Computed values

r²SCAN+rVV10 predicts that the reaction Sc(PEt3)2* + 3 F* → Sc vacancy + ScF3(PEt3)2(g) at a top Sc atom (originally bonded to 5 F) on ScF3(100) at its fivefold site (1.62 nm² cell) (remark: not checked against measurements; a state may be metastable; includes a rearrangement of the surface; the vacancy's form may be peculiar to r2SCAN+rVV10) has an energy required for desorption of the etch product of 4.58 eV.

rev-vdW-DF2//r²SCAN+rVV10 gives the reaction ZrH3* + F* → Zr vacancy + ZrH3F(g) at a top Zr atom (originally bonded to 6 F) on non-crystalline ZrF4 (1.39 nm² cell) (remark: not checked against measurements; one site of one small amorphous model) an energy required for desorption of the etch product of 3.54 eV.

HSE06-D3(BJ)//r²SCAN+rVV10 predicts that the reaction Ga(dmae)* + 2 F* → Ga vacancy + GaF2(dmae)(g) (dmae = 2-dimethylaminoethoxide) at a top Ga atom (originally bonded to 5 F) on GaF3(01-12) at its fivefold site (2.01 nm² cell) (remark: not checked against measurements) has an energy required for desorption of the etch product of 4.59 eV.

RPBE//r²SCAN+rVV10 gives the reaction SrI2* → Sr vacancy + SrI2(g) at a top Sr atom (originally bonded to 7 F) on (111)-oriented SrF2 surface (1.29 nm² cell) (remark: not checked against measurements; a state may be metastable) an energy required for desorption of the etch product of 4.15 eV.